Simulation summary

transition-state theory on HSE06-D3(BJ)//r2SCAN+rVV10 with a ωB97M-V cluster correction gives the etch step (*Si)2(*SiCl)Si• + HBr(g) → (*Si)2(*SiCl)SiBr + H(g) (the dangling bond taking Br from HBr) on dimer-reconstructed Si(100)-(2×1) surface with each dimer atom capped by one Cl (1.18 nm² supercell) (remark: r2SCAN+rVV10 missed its lab check on barriers; semilocal DFT tends to lower or remove radicals' barriers) a log10(rate/s⁻¹) per free site, from the gas at 1 Torr and 25 °C of -3.6, a log10(rate/s⁻¹) per free site, from the gas at 1 Torr and 250 °C of -0.3, a log10(rate/s⁻¹) per free site, from the gas at 1 Torr and 600 °C of 1.6, a base-10 logarithm of the forward rate constant in s⁻¹ at 25 °C, with the adsorbed state as the initial state of 1.5, a base-10 logarithm of the forward rate constant in s⁻¹ at 250 °C, with the adsorbed state as the initial state of 6.5 and a base-10 logarithm of the forward rate constant in s⁻¹ at 600 °C, with the adsorbed state as the initial state of 9.2.

transition-state theory on rev-vdW-DF2//r2SCAN+rVV10 gives the reaction OH* + MeSO3H → O3SMe* + H2O (surface group's replacement) on α-cristobalite SiO2(101) with 4.9 single silanols per nm² (1.63 nm² cell) (remark: not checked against measurements) a log10(rate/s⁻¹) per free site from the gas at 1 Torr, 100 °C of -1.7, a log10(rate/s⁻¹) per free site from the gas at 1 Torr, 200 °C of -1.3, a log10(rate/s⁻¹) per free site from the gas at 1 Torr, 300 °C of -1.1, a log10(rate/s⁻¹) per free site from the gas at 1 Torr, 400 °C of -0.9, a base-10 logarithm of the rate constant (s⁻¹) at 100 °C, with the adsorbed state as the initial state of -1.3 and a base-10 logarithm of the rate constant (s⁻¹) at 200 °C, with the adsorbed state as the initial state of 1.5.